Within HSE06 on r2SCAN geometries, an In atom (bonded to 5 O; 3.06 Å from the defect) at interstitial H (charge +1; as a hydroxyl; nearest metals Ga at 2.3 Å, Ga at 2.6 Å, In at 2.8 Å, In at 3.1 Å and In at 3.1 Å) in a-InGaZnO$_4$ model prepared by cooling at 3 K/ps (remark: such values missed their lab check, which had only other elements; a learned potential made the glass; the sign means little, as η is near 1) is found to have a C_Q(¹¹⁵In) of 207 MHz. An In atom (bonded to 5 O at 2.09 to 2.24 Å) in non-crystalline In–Ga–Zn oxide with [In]:[Ga]:[Zn] = 1:2:1 (quenched structure 3, no defects) was studied in r2SCAN (remark: such values missed their lab check, which had only other elements; a learned potential made the glass), where its C_Q(¹¹⁵In) equals 218 MHz and its EFG asymmetry parameter η equals 0.67. Within HSE06 on r2SCAN geometries, an In atom (neighbours O at 2.14, 2.14, 2.18, 2.34, 2.59 and 2.60 Å; H at 1.90 Å; nearest metal In at 3.09 Å; 1.9 Å from the defect) at an O vacancy holding one H (charge +1; as H on metal; the missing O was bonded to 4 In; nearest metals In at 2.1 Å, In at 2.2 Å, In at 2.3 Å, Ga at 3.3 Å and In at 3.6 Å) in amorphous oxide of In and Ga in the atomic ratio 1:2 (remark: such values missed their lab check, which had only other elements; a learned potential made the glass) is found to have a C_Q(¹¹⁵In) of 243 MHz and an EFG asymmetry parameter η of 0.76. Within r2SCAN, an In atom (bonded to 6 O at 2.11 to 2.39 Å) in amorphous In-Ga oxide (In:Ga = 1:1) (defect-free, quenched sample 4) (remark: such values missed their lab check, which had only other elements; a learned potential made the glass) is found to have a C_Q(¹¹⁵In) of 56 MHz and an EFG asymmetry parameter η of 0.85. An In atom (bonded to 5 O; 3.29 Å from the defect) at interstitial H (charge -1; as H on metal; nearest metals Ga at 1.6 Å, Ga at 2.1 Å, Zn at 2.9 Å, Ga at 3.2 Å and Ga at 3.2 Å) in non-crystalline In–Ga–Zn oxide with [In]:[Ga]:[Zn] = 2:1:2 was studied in LAK on r2SCAN geometries (remark: such values missed their lab check, which had only other elements; a learned potential made the glass; usually not the lowest form at this charge), where its C_Q(¹¹⁵In) equals 279 MHz. An In atom (with a share of the trapped electrons; neighbours O at 2.10, 2.16, 2.16, 2.18 and 2.52 Å; nearest metal Ga at 3.19 Å; 2.14 Å from the defect) at an O vacancy (charge 0; the missing O was bonded to 3 In and 1 Ga; nearest metals In at 2.1 Å, In at 2.1 Å, Ga at 2.2 Å, In at 2.4 Å and In at 2.6 Å) in non-crystalline In–Ga–Zn oxide with [In]:[Ga]:[Zn] = 3:1:1 was studied in r2SCAN (remark: such values missed their lab check, which had only other elements; a learned potential made the glass; it may ionize in a larger cell), where its C_Q(¹¹⁵In) equals -173 MHz and its EFG asymmetry parameter η equals 0.66. An In atom (bonded to 4 O at 2.03 to 2.07 Å) in non-crystalline In–Ga–Zn oxide with [In]:[Ga]:[Zn] = 4:2:3 (quenched structure 6, no defects) was studied in r2SCAN with semicore states (remark: such values missed their lab check, which had only other elements; a learned potential made the glass), where its C_Q(¹¹⁵In) equals 54 MHz. Within r2SCAN, an In atom (bonded to 5 O; 3.22 Å from the defect) at interstitial H (charge -1; as H on metal; nearest metals Zn at 1.7 Å, In at 1.8 Å, Ga at 2.8 Å, In at 3.2 Å and Zn at 3.2 Å) in non-crystalline In–Ga–Zn oxide with [In]:[Ga]:[Zn] = 1:3:2 (remark: such values missed their lab check, which had only other elements; a learned potential made the glass; the structure isn't a minimum in HSE06; usually not the lowest form at this charge) is found to have a C_Q(¹¹⁵In) of 382 MHz and an EFG asymmetry parameter η of 0.30. Within HSE06 on r2SCAN geometries, an In atom (bonded to 6 O; to 5 O without the defect; 3.45 Å from the defect) at interstitial H (charge -1; as H on metal; nearest metals Zn at 1.7 Å, Zn at 1.7 Å, In at 3.0 Å, In at 3.2 Å and Ga at 3.3 Å) in amorphous In-Ga-Zn oxide (In:Ga:Zn = 3:1:2) (remark: such values missed their lab check, which had only other elements; a learned potential made the glass; the structure isn't a minimum in HSE06; usually not the lowest form at this charge; includes a lasting rearrangement of the glass) is found to have a C_Q(¹¹⁵In) of 90 MHz. Within r2SCAN, an In atom (bonded to 6 O; 2.44 Å from the defect) at interstitial H (charge +1; as a hydroxyl; nearest metals In at 2.4 Å, In at 2.8 Å, In at 2.8 Å, In at 2.9 Å and Ga at 3.0 Å) in non-crystalline In–Ga–Zn oxide with [In]:[Ga]:[Zn] = 4:1:1 (remark: such values missed their lab check, which had only other elements; a learned potential made the glass) is found to have a C_Q(¹¹⁵In) of -219 MHz and an EFG asymmetry parameter η of 0.74. An In atom (bonded to 5 O; 3.47 Å from the defect) at interstitial H (charge -1; as H on metal; nearest metals In at 1.8 Å, In at 2.2 Å, In at 2.5 Å, In at 3.0 Å and In at 3.2 Å) in amorphous oxide of In and Ga in the atomic ratio 2:1 was studied in LAK on r2SCAN geometries (remark: such values missed their lab check, which had only other elements; a learned potential made the glass; usually not the lowest form at this charge; includes a lasting rearrangement of the glass), where its C_Q(¹¹⁵In) equals 286 MHz. Within LAK on r2SCAN geometries, an In atom (bonded to 5 O at 2.07 to 2.28 Å) in amorphous oxide of In and Zn in the atomic ratio 5:1 (quenched structure 2, no defects) (remark: such values missed their lab check, which had only other elements; a learned potential made the glass) is found to have a C_Q(¹¹⁵In) of 87 MHz.